A neutral S vacancy (site 1 of 2) in CsScS2 (R3m) (28-atom cell, from the pure elements) was studied in PBEsol, where its formation energy equals 4.2 eV. Within LDA, a neutral La antisite on the Nb site in LaNb₂Al₄ (I4/mmm) (28-atom cell, from the pure elements) (remark: doubtful: it includes the strain energy of another functional's geometry) is found to have a formation energy of 0.5 eV. Within PET-MAD-S 1.6 (machine-learned potential), a neutral Al vacancy in Ti₂MnPt₂PdAl₂ (P-4m2) (32-atom cell, from the pure elements) (remark: doubtful: it relaxed to a cell whose proportions differ from the given one's by over 8%) is found to have a formation energy of 2.7 eV. A neutral V vacancy in NbVW2 (F-43m) (32-atom cell, from the pure elements) was studied in PBEsol, where its formation energy equals 3.4 eV. A neutral Sr vacancy (site 1 of 3) in Sr₃CaAg₄ (P4/mmm) (32-atom cell, from the pure elements) was studied in r2SCAN, where its formation energy equals 1.4 eV. Within PET-OMat-S (machine-learned potential), a neutral Sn antisite on the Bi site in Sn₂BiSbSe₅ (Cm) (36-atom cell, from the pure elements) is found to have a formation energy of -0.2 eV. Within r2SCAN, a neutral Se antisite on the In site (next to 4 Se) in CuIn₅S₄Se₄ (P-42m) (28-atom cell, from the pure elements) is found to have a formation energy of 3.3 eV. Within r2SCAN, a neutral O vacancy (site 2 of 4) in HfVSi2O7 (C2) (33-atom cell, from the pure elements) is found to have a formation energy of 6.1 eV. Within MACE-MPA-0 (machine-learned potential), a neutral Ti vacancy (site 1 of 3) in Ti₅Pt₅Ge₂Si₃ (Imm2) (30-atom cell, from the pure elements) is found to have a formation energy of 3.1 eV. A neutral Ba vacancy in Ba₂CuO₂F (R-3m) (42-atom cell, from the pure elements) was studied in PBEsol, where its formation energy equals 6.0 eV. Within r2SCAN, a neutral Mn vacancy (12-fold site) in TiMn₁₂ (C2/m) (26-atom cell, Ti-rich) is found to have a formation energy of 1.8 eV. A neutral Se vacancy (site 2 of 2) in scandium(III) selenide (Sc₂Se₃) (C2/c) (30-atom cell, Se-rich) was studied in LDA (remark: doubtful: it includes the strain energy of another functional's geometry), where its formation energy equals 3.7 eV.